{"formula": "Sr2BeSi2O7", "sg": "P-421m", "xc": "r2SCAN", "⟨q_Bader⟩(Sr) [e]": 1.65, "⟨q_Bader⟩(Be) [e]": 1.77, "⟨q_Bader⟩(Si) [e]": 3.30, "⟨q_Bader⟩(O) [e]": -1.67}
{"formula": "Ti5WIn2", "sg": "I4/mmm", "xc": "r2SCAN", "⟨q_Bader⟩(Ti) [e]": 0.87, "⟨q_Bader⟩(W) [e]": -2.36, "⟨q_Bader⟩(In) [e]": -0.99}